DFT results

formula; symmetry; theory; result
K2US3; C2/m, no. 12; r2SCAN+rVV10; "elastic constant (C44) 23.1 GPa; elastic constant (C55) 22.8 GPa; elastic constant (C66) 25.9 GPa; elastic constant (C15) -6.5 GPa; elastic constant (C25) 9.1 GPa; elastic constant (C35) 1.8 GPa"
C3H5ClN2O; P21/c, no. 14; r2SCAN+rVV10; elastic constant (C46) 1.0 GPa
CsTi2Cl7; P21/m; r2SCAN+U+rVV10; "elastic constant (C11) 26.0 GPa; elastic constant (C12) 9.1 GPa; elastic constant (C13) 11.0 GPa; elastic constant (C22) 48.2 GPa; elastic constant (C23) 9.2 GPa; elastic constant (C33) 28.3 GPa"
Sr2MnZn3Ge4; P-4m2; r²SCAN; "elastic constant (C11) 112 GPa; elastic constant (C12) 46.1 GPa; elastic constant (C13) 36.2 GPa; elastic constant (C33) 126 GPa; elastic constant (C44) 49.8 GPa; elastic constant (C66) 36.6 GPa"
Zr3ZnAl3Ge2; P-62m, no. 189; r²SCAN; "elastic constant (C11) 192 GPa; elastic constant (C12) 99.1 GPa; elastic constant (C13) 82.8 GPa; elastic constant (C33) 197 GPa; elastic constant (C44) 86.5 GPa"
Ca3AlAs3; Pnma, no. 62; r²SCAN; "elastic constant (C44) 36.9 GPa; elastic constant (C55) 34.1 GPa; elastic constant (C66) 32.8 GPa"
SrMo3O6(PO4)2; P21/m; r2SCAN+U; "elastic constant (C11) 94.8 GPa; elastic constant (C12) 25.2 GPa; elastic constant (C13) 53.7 GPa; elastic constant (C22) 211 GPa; elastic constant (C23) 25.7 GPa; elastic constant (C33) 191 GPa"
Mn5O8; C2/m, no. 12; r2SCAN+U; "elastic constant (C44) 90.8 GPa; elastic constant (C55) 21.0 GPa; elastic constant (C66) 25.1 GPa; elastic constant (C15) 4.5 GPa; elastic constant (C25) 5.2 GPa; elastic constant (C35) 6.8 GPa"